{"formula": "HfTi3C2N2", "sg": "R-3m", "case": "neutral Ti vacancy (next to 3 C and 3 N), 32-atom cell", "xc": "PBEsol+DMFT", "maximum dynamically screened moment of a d shell in the paramagnetic state [μB]": 0.101, "maximum short-time (τ = 0) d-shell moment [μB]": 1.469}
{"formula": "trigonal CoS2O6F2", "sg": "P-3, #147", "case": "neutral sulfur interstitial (S_i), 33-atom cell", "xc": "PBEsol+DMFT", "maximum dynamically screened moment of a d shell in the paramagnetic state [μB]": 2.874, "maximum short-time (τ = 0) d-shell moment [μB]": 2.897}
{"formula": "rhombohedral perovskite CuLaO3", "case": "gallium-on-copper substitution (Ga_Cu), 1 in 8", "xc": "PBEsol+DMFT", "maximum dynamically screened moment of a d shell in the paramagnetic state [μB]": 0.314, "maximum short-time (τ = 0) d-shell moment [μB]": 0.970}
{"formula": "La3TiAlS7", "sg": "P63", "xc": "PBEsol+DMFT", "maximum dynamically screened moment of a d shell in the paramagnetic state [μB]": 1.393, "maximum short-time (τ = 0) d-shell moment [μB]": 1.875}